DFT results

Formula; Space group; System; Theory; Remark; Result
loss of one I atom from adsorbed SiI3CH3 to the surface, forming SiI2CH3* and I*, on Si-terminated NbSi2(10-12); -; -; RPBE//rev-vdW-DF2; "an adsorbed state has a lower form, perhaps behind a barrier; the reactant is unbound in this method, so this means little"; activation barrier from the adsorbed reactant 0.31 eV
clean monoclinic ZrO2(-111) surface; -; "Cl atom (bonded to Hf, and to Zr of the surface; one of 2 alike) of intact adsorbed HfCl4, coverage 0.75 per nm²"; HSE06 ΔSCF on r2SCAN+rVV10 geometries; "its lab check passed, but had no case like this; partly dissociated, with a bond stretched by over 18%"; core-level Cl 2p3/2 binding energy (from the vacuum level of the adsorbate-free surface, calibrated to one measured line) 203.60 eV
NiSi; Pnma, No. 62; Na diffusion via vacancies, on Si's site, paired with a vacancy of Si, axes b < a < c; PBEsol on r2SCAN geometries; the same calculation in r2SCAN missed its lab check; activation energy of diffusion at a fixed vacancy concentration 1.48 eV
non-crystalline In–Ga–Zn oxide with [In]:[Ga]:[Zn] = 1:1:2; -; "O atom (bonded to 1 Ga and 2 Zn; 3.37 Å from the defect) at an O vacancy (charge 0; the missing O was bonded to 2 Ga and 1 Zn; nearest metals Ga at 1.5 Å, Ga at 1.8 Å, Ga at 3.2 Å, Zn at 3.3 Å and Zn at 3.4 Å)"; r2SCAN; "such values missed their lab check; a learned potential made the glass; includes a lasting rearrangement of the glass"; "quadrupole coupling C_Q of ¹⁷O 3.99 MHz; field-gradient asymmetry η 0.89"
Nb; Im-3m; interstitial Co; RPBE on r2SCAN geometries; not checked against measurements; solution energy (against bulk Co) 1.97 eV
Si4O5N2 with an amorphous structure; -; reaction Si-N + NH3 → Si-NH2 + H-N of one molecule with one Si-N bond, mean over 3 typical bonds; r2SCAN on r2SCAN+rVV10 geometries; "barely checked against measurements; a learned potential made the glass; probably about 0.2 eV too low, to judge by coupled cluster on molecules; at some sites the attacked bond doesn't fully break; at some sites a higher saddle may lie on the way; at some sites it includes the molecule's move from another atom, where it may react more easily"; activation barrier (from the molecule's lowest state beside the bond) 2.14 eV
a free-standing (101) film of 6 cation layers cut from tetragonal (P42/nmc) HfO2; -; indexed on a 3.6 × 3.6 × 5.2 Å cell, bare, doped with 1 La for Hf and 1 F for O per 45 Å² cell, dopants in the second cation layer; r2SCAN on r2SCAN+rVV10 geometries; "the same calculation in r2SCAN+rVV10 missed its lab check; the doped film is only metastable; the doped film is only metastable with the dopants in the middle"; segregation energy from the film's middle (negative if favorable) -0.530 eV per La
CH2CHCCH adsorbed on Si-terminated PtSi(011) (axes b < a < c); -; -; detailed balance with unit sticking on optB88-vdW//rev-vdW-DF2; the same calculation in rev-vdW-DF2 missed its lab check on binding energies; "log10 of the desorption rate constant in s⁻¹ (200 °C) -10.8; log10 of the desorption rate constant in s⁻¹ (300 °C) -5.7; log10 of the desorption rate constant in s⁻¹ (400 °C) -2.1"
Cl substituting for Si at the (114)[1-10] symmetric tilt grain boundary in C11b MoSi2; -; substituting on the most compressed Si site, one solute atom per 0.81 nm²; r2SCAN; not checked against measurements; segregation energy from a substitutional site in bulk MoSi2 (negative if bound) -0.31 eV
the gas-phase dissociative ionization e⁻ + CHClBr → CHBr⁺ + Cl + 2 e⁻; -; -; ωB97M-V//ωB97X-D3(BJ); not checked against measurements; thermochemical threshold energy at 0 K 12.64 eV
non-crystalline In–Ga–Zn oxide with [In]:[Ga]:[Zn] = 1:2:1; -; "O atom (neighbours Ga at 1.81 Å (which has 4 O), In at 2.10 Å (5 O), In at 2.19 Å (6 O); 2.87 Å from the defect) at an O vacancy (charge +2; the missing O was bonded to 1 In, 1 Ga and 1 Zn; nearest metals Zn at 2.1 Å, Ga at 2.7 Å, In at 2.9 Å, Zn at 3.4 Å and Ga at 3.5 Å), 1 eV broadening, energy scale calibrated to ZnO's measured peak"; LAK with a full core hole on r2SCAN geometries; "not checked against measurements; a learned potential made the glass; includes a lasting rearrangement of the glass"; "peak cross-section of the O K-edge absorption (1st of 3 peaks) 0.94 Mb; peak cross-section of the O K-edge absorption (2nd of 3 peaks) 0.88 Mb; peak cross-section of the O K-edge absorption (3rd of 3 peaks) 0.32 Mb"
hydrogen-terminated Si(001)-2×1 surface; -; reaction GaCH3(g) + H* → GaH(CH3)* (insertion in a surface bond) at a surface Si atom, 2.36 nm² cell; transition-state theory on rev-vdW-DF2//r2SCAN+rVV10; not checked against measurements; "log10 of the rate constant of crossing the barrier in s⁻¹ (from the adsorbed state, 800 °C) 8.0; log10 of the rate constant of crossing the barrier in s⁻¹ (from the adsorbed state, 1000 °C) 8.6"
gaseous LuBr3; -; name: lutetium tribromide; ωB97X-D3(BJ); -; "Lu-Br distance (center to ligand) 2.524 Å; Br-Lu-Br angle 120 degrees"
reduced-density amorphous InGaZnO4 (ρ = 5.24 g cm⁻³); -; "O atom (bonded to 4 In; 3.46 Å from the defect) at an O vacancy (charge 0; the missing O was bonded to 1 In and 2 Zn; nearest metals In at 1.7 Å, Zn at 1.7 Å, Zn at 2.9 Å, Ga at 3.1 Å and Ga at 3.3 Å)"; HSE06 on r2SCAN geometries; "such values missed their lab check; a learned potential made the glass"; quadrupole coupling C_Q of ¹⁷O 1.88 MHz
hexagonal La2O3; -; Zr atom occupying a La lattice site, in its lowest form at each charge; DD-r2SCAN; not checked against measurements; "relaxation volume (charge -1, Fermi level at the valence band top) -2.3 Å³; relaxation volume (charge -1, Fermi level at the conduction band bottom) -2.8 Å³; slope of the formation energy with tensile biaxial strain in the (001) plane (charge -1, Fermi level at the valence band top) -10 meV/%; slope of the formation energy with tensile strain under uniaxial stress along [100] (charge -1, Fermi level at the valence band top, minimum over orientations) -61 meV/%; slope of the formation energy with tensile strain under uniaxial stress along [100] (charge -1, Fermi level at the valence band top, maximum over orientations) 28 meV/%"
amorphous HfO2 with 6.7 OH per nm²; -; "C atom (bonded to 3 H and C; one of 3 alike) of intact adsorbed NEt3, coverage 0.84 per nm²"; r2SCAN ΔSCF on r2SCAN+rVV10 geometries; "its lab check passed, but had no case like this; one small patch, and a learned potential made the glass"; core-level C 1s binding energy (from the vacuum level of the adsorbate-free surface, calibrated to one measured line) 289.62 eV